DFT results

| crystal | symmetry | system | method | theoretical Eg [eV] |
|---|---|---|---|---|
| AlCuTi | P4/nmm | - | HSE06 | 0.0 |
| GeAsSe | Pnna | -1.5% biaxial strain in the (001) plane | rVV10 | 1.2 |